Calculated properties

According to PET-OMAD-S (machine-learned potential), cubic K2SeBr6 (space group Fm-3m) (+1% biaxial strain in the (001) plane, other dimensions held) has an energy difference ΔE with respect to the unstrained lattice of 0.565 meV/atom and an average in-plane stress (tensile positive) of 0.286 GPa.
According to MACE-MPA-0 (machine-learned potential), monoclinic W2Mo2Ge3Si5 (space group Pm) (+1% uniaxial strain along [010]) has an energy difference ΔE with respect to the unstrained lattice of 2.009 meV/atom and a longitudinal stress in uniaxial tension (+) or compression (−) of 4.518 GPa.
At the r2SCAN+D3(BJ) level, orthorhombic CuBiSeCl2 (space group Cmcm) (+0.8% biaxial strain in the (001) plane) shows an energy difference ΔE with respect to the unstrained lattice of 0.340 meV/atom and an average in-plane stress (tensile positive) of 0.447 GPa.
According to PET-OMat-S (machine-learned potential), monoclinic In2Ga5As2Sb5 (space group Cm) (+1% biaxial strain in the (100) plane) has an energy difference ΔE with respect to the unstrained lattice of 1.631 meV/atom and an average in-plane stress (tensile positive) of 0.869 GPa.